Computed values

| Compound | Symmetry | Functional | Result |
|---|---|---|---|
| monoclinic CuMnCl₆ | C2/m | r2SCAN+U+rVV10 | ΔE_hull 70 meV atom⁻¹; D_calc 2.96 g/cm^3 |
| orthorhombic La₃Au₂Zn₃ | Cmcm | DFT (r2SCAN) | free-carrier plasma energy without interband screening 2.82 eV; minimum unscreened plasma energy over polarizations 2.51 eV; lowest volume plasmon energy Ep 12.14 eV; −ε1/ε2 at 633 nm 0.77; solar energy absorption of an opaque layer 35 %; luminous transmittance T_lum for a 10 nm thin film 36 % |
| monoclinic Mg₄AgIn₇ | C2/m | DFT (r2SCAN) | real part of the relative permittivity at 633 nm -38; imaginary permittivity ε″ at 633 nm 23 |
| orthorhombic Sr₂Ni₂Au | Immm | DFT (r2SCAN) | D_calc 7.49 g/cm^3 |